At the r²SCAN+rVV10+SOC level, Pb4Cd2O4BrCl3 [P1] (-1.5% biaxial strain in the (010) plane) shows a hole effective mass (harmonic mean over directions) of 1.114 mₑ.

Experimentally, unstrained As2Te3 (C2/m) has a hole mass of 0.5 m_e. At the r²SCAN+D3(BJ) level, α-As2Te3 (under +4.5% shear between [001] and [010]) shows a hole effective mass (harmonic mean over directions) of 0.145 mₑ, an energy relative to the unstrained structure of 6.528 meV atom⁻¹ and a shear stress σs of 1.589 GPa.